DFT results

Hf2Fe2Ir4Co3NiGa4 (space group Fmm2) was studied in MACE-MPA-0 (machine-learned potential), where its polycrystalline transverse sound velocity equals 2.179 km s⁻¹ and its Debye temperature ΘD from the average sound velocity equals 303.0 K.

Within GFN1-xTB (tight binding), InAl2GaP3As (space group Pm) is found to have a polycrystalline transverse sound velocity of 2.887 km s⁻¹ and a Debye temperature ΘD from the average sound velocity of 339.0 K.

NbPtCu3Ni (space group R3m) was studied in SevenNet-0 (machine-learned potential), where its polycrystalline transverse sound velocity equals 2.137 km s⁻¹ and its Debye temperature ΘD from the average sound velocity equals 305.2 K.

CsRb3Br4F4 (space group Amm2) was studied in PET-MAD-S 1.6 (machine-learned potential), where its polycrystalline transverse sound velocity equals 1.503 km s⁻¹ and its Debye temperature ΘD from the average sound velocity equals 165.3 K.

La2Cu7AgSi4 (space group Cm) was studied in PET-OMAD-S (machine-learned potential), where its polycrystalline transverse sound velocity equals 2.686 km s⁻¹ and its Debye temperature ΘD from the average sound velocity equals 358.5 K.

NbW2Rh3Al6 (space group Cmmm) was studied in r2SCAN, where its polycrystalline transverse sound velocity equals 2.945 km s⁻¹ and its Debye temperature ΘD from the average sound velocity equals 402.8 K.

Within PBEsol, La4PdPSe2 (space group P2/m) is found to have a polycrystalline transverse sound velocity of 2.193 km s⁻¹ and a Debye temperature ΘD from the average sound velocity of 243.2 K.

Within HSE03, La2PTe (space group Pmmn) is found to have a polycrystalline transverse sound velocity of 2.503 km s⁻¹ and a Debye temperature ΘD from the average sound velocity of 264.8 K.

Ca2MgZnN (space group P4/mmm) was studied in HSE06, where its polycrystalline transverse sound velocity equals 3.501 km s⁻¹ and its Debye temperature ΘD from the average sound velocity equals 420.4 K.

ScGa3Al2P6 (space group C222) was studied in PET-OMAD-S (machine-learned potential), where its polycrystalline transverse sound velocity equals 2.981 km s⁻¹ and its Debye temperature ΘD from the average sound velocity equals 360.1 K.

Hg2Zn3Cd5S4Se6 (space group Cm) was studied in PET-OMAD-S (machine-learned potential), where its polycrystalline transverse sound velocity equals 1.776 km s⁻¹ and its Debye temperature ΘD from the average sound velocity equals 203.3 K.

Within Stillinger-Weber (force field), Hg2Zn8S2Te7Se (space group C2) is found to have a polycrystalline transverse sound velocity of 1.944 km s⁻¹ and a Debye temperature ΘD from the average sound velocity of 216.7 K.